DFT results

chalcopyrite MgSiN₂ (+3% equibiaxial strain in (001), other strain components zero) was studied in vdW-DF2, where its strain energy E_s equals 21.44 meV atom⁻¹ and its mean in-plane stress (negative in compression) equals 9.908 GPa.
Ba₂ZnCuP₂ [P6̄m2] was studied in r2SCAN+rVV10, where its density of states N(E) averaged over approximately E_F ± 0.2 eV equals 0.409 states/eV per atom, its spin polarization ratio near the Fermi energy equals -8.72 % and its largest local spin magnetic moment μ_spin equals 0.055 Bohr magnetons.
TaNi [P4/nmm] was studied in PET-MAD-S 1.6 (machine-learned potential), where its frequency of the lowest Γ-point optical mode (negative values denote imaginary frequencies) equals 133.8 cm^-1.
Within r2SCAN, Sn₃Pb₃S₂Se₄ [C2] (+0.5% isotropic strain within the (010) plane) is found to have a cell length a of 7.425 angstrom, a b-axis lattice constant of 12.93 angstrom, a c lattice constant of 7.422 angstrom, a crystallographic density D_x of 6.718 g/cm³, a nearest-neighbor distance averaged over all atoms of 2.869 angstrom and a shortest bond length from S to its first coordination sphere of 2.737 angstrom.
Sn₇S₂Se₂Te₃ [C2/m] was studied in r2SCAN, where its crystallographic density D_x equals 5.926 g/cm³, its nearest-neighbor distance averaged over all atoms equals 2.941 angstrom, its cell length a equals 19.14 angstrom, its b-axis lattice constant equals 4.311 angstrom, its c lattice constant equals 10.48 angstrom and its lattice parameter β (conventional cell) equals 111.5 deg.
BaCdSe₂ [P6₃/mmc] was studied in r2SCAN, where its average electron effective mass equals 0.18 m_0.
Within PBEsol, ordered In₀.₈₇₅Al₀.₁₂₅P [F4̄3m] (remark: doubtful) is found to have a ⟨ε_∞⟩ of 10.83, a lattice thermal conductivity at 300 K, averaged over x, y and z of 33.35 W/(m K), an average lattice thermal conductivity of the isotopically pure crystal at 300 K of 33.55 W/(m K) and a mean long-wavelength refractive index of 3.291.
Within r2SCAN+SOC, TiZrVSe₆ [R3] is found to have a density of states N(E) averaged over approximately E_F ± 0.2 eV of 0.363 states/eV per atom, a largest local spin magnetic moment μ_spin of 1.444 Bohr magnetons and a maximum absolute site-resolved orbital moment m_orb of 0.048 Bohr magnetons.
Within PET-OMAD-S (machine-learned potential), Ta₂WN₃ [R32] is found to have a K_0 of 337 GPa.
Within LDA, Ru2AlGa [P4/mmm] is found to have a frequency of the lowest Γ-point optical mode (negative values denote imaginary frequencies) of 95.83 cm^-1.
Within vdW-DF2, In4P2AsSb [P3m1] (-3% biaxial strain in the (0001) plane, other dimensions held) is found to have a strain energy E_s of 18.57 meV atom⁻¹ and a mean in-plane stress (negative in compression) of -3.265 GPa.
Within N12, Y3ScAl4Ge4 [Cm] is found to have a density of states N(E) averaged over approximately E_F ± 0.4 eV of 0.310 states/eV per atom and an energy relative to the composition-weighted average of ScAlGe and YAlGe in their Cmcm forms of 11.07 meV atom⁻¹.